DFT results

GaAlFe6B (P-6) was studied in DFT-r2SCAN, where its mean atomic volume equals 11.5 A^3/atom.
Al12RhIr3 (Imm2) was studied in DFT-PBEsol, where its mean atomic volume equals 15.2 A^3/atom.
Within r²SCAN+SOC, Zn2Al2Au2Sc3 (Cm) is found to have a mean atomic volume of 17.9 A^3/atom.
Within DFT-PBEsol, Rb2TeAt6 (I4/m) is found to have a mean atomic volume of 44.4 A^3/atom.
Within DFT-PBEsol, HfIn2 (I41/amd) is found to have a mean atomic volume of 21.2 A^3/atom.
Ag3Al5 (Cm) was studied in DFT-r2SCAN, where its mean atomic volume equals 16.3 A^3/atom.
MoW2S6 (Cm) was studied in r²SCAN+D3(BJ), where its mean atomic volume equals 17.9 A^3/atom.
Within DFT-r2SCAN, Al2ZnCu2 (Pmmn) is found to have a mean atomic volume of 14.4 A^3/atom.